Calculated properties

Q: What does r2SCAN+rVV10 give for monoclinic Nb₂PtS₆ [C2/m]?
A: The real part of the dielectric function at 633 nm is 12 and the imaginary part of the dielectric function at 633 nm is 5.3.

Task: estimate the r2SCAN result for orthorhombic NbCrAl [Amm2].
Answer: largest magnetic moment from the spin density integrated over an atomic sphere 2.70 μ_B